Computed values

r²SCAN gives an O atom (bonded to 4 Zn at 1.88 to 1.99 Å) in amorphous In-Zn mixed oxide with a molar In-to-Zn ratio of 1:1 (pristine structure from quench run 3) (remark: such values missed their lab check; a learned potential made the glass) a ¹⁷O quadrupole coupling constant (C_Q) of 1.63 MHz and a η (EFG) of 0.08. HSE06 on r2SCAN geometries gives an O atom (bonded to 1 In, 1 Ga and 1 Zn at 1.85 to 2.13 Å) in low-density a-InGaZnO4 model with ρ = 5.53 g·cm⁻³ (pristine structure from quench run 1) (remark: such values missed their lab check; a learned potential made the glass) a ¹⁷O quadrupole coupling constant (C_Q) of 4.83 MHz. HSE06 on r2SCAN geometries gives an O atom (bonded to 3 In and 1 Ga; 3.27 Å from the defect) at interstitial H (charge -1; as H on metal; nearest metals In at 1.8 Å, In at 2.2 Å, Ga at 2.3 Å, In at 2.6 Å and Ga at 3.5 Å) in amorphous In-Ga mixed oxide with a molar In-to-Ga ratio of 2:1 (remark: such values missed their lab check; a learned potential made the glass; usually not the lowest form at this charge) a ¹⁷O quadrupole coupling constant (C_Q) of 2.40 MHz. HSE06 on r2SCAN geometries predicts that an O atom (bonded to 4 In; 2.89 Å from the defect) at an O vacancy holding one H (charge +1; as H on metal; the missing O was bonded to 3 In; nearest metals In at 1.6 Å, In at 2.2 Å, In at 2.4 Å, In at 3.1 Å and In at 3.8 Å) in In2O3 with an amorphous structure (remark: such values missed their lab check; a learned potential made the glass; includes a lasting rearrangement of the glass) has a ¹⁷O quadrupole coupling constant (C_Q) of -2.07 MHz. LAK on r2SCAN geometries gives an O atom (bonded to 2 In and 1 Ga; 1.64 Å from the defect) at an O vacancy (charge +2; the missing O was bonded to 1 In and 2 Ga; nearest metals Ga at 1.7 Å, Ga at 1.9 Å, In at 2.2 Å, In at 3.2 Å and Ga at 3.5 Å) in amorphous In-Ga oxide (In:Ga = 1:2) (remark: such values missed their lab check; a learned potential made the glass) a ¹⁷O quadrupole coupling constant (C_Q) of 4.66 MHz. r²SCAN predicts that an O atom (bonded to 2 In and 2 Zn; 3.29 Å from the defect) at interstitial H (charge +1; as a hydroxyl; nearest metals Zn at 2.6 Å, In at 2.6 Å, In at 2.6 Å, Zn at 3.0 Å and Ga at 3.0 Å) in In-Ga-Zn oxide (amorphous, 2:1:1 metal atomic ratio) (remark: such values missed their lab check; a learned potential made the glass) has a ¹⁷O quadrupole coupling constant (C_Q) of 1.73 MHz and a η (EFG) of 0.82. r²SCAN gives an O atom (bonded to 2 In and 1 Ga; 3.42 Å from the defect) at interstitial H (charge -1; as a hydroxyl; nearest metals Ga at 2.4 Å, Zn at 2.5 Å, Ga at 2.8 Å, Ga at 2.9 Å and In at 3.0 Å) in amorphous In-Ga-Zn oxide (In:Ga:Zn = 4:2:3) (remark: such values missed their lab check; a learned potential made the glass; it may ionize in a larger cell; metals trap two of the electrons, and in HSE06 such forms are almost never as stable as charge +1; includes a lasting rearrangement of the glass) a ¹⁷O quadrupole coupling constant (C_Q) of 4.23 MHz and a η (EFG) of 0.37. LAK on r2SCAN geometries predicts that an O atom (bonded to 1 In and 2 Ga; 3.74 Å from the defect) at an O vacancy (charge +2; the missing O was bonded to 4 In; nearest metals In at 2.1 Å, In at 2.2 Å, In at 2.5 Å, In at 2.7 Å and Ga at 3.7 Å) in amorphous In-Ga mixed oxide with a molar In-to-Ga ratio of 1:1 (remark: such values missed their lab check; a learned potential made the glass) has a ¹⁷O quadrupole coupling constant (C_Q) of 4.10 MHz.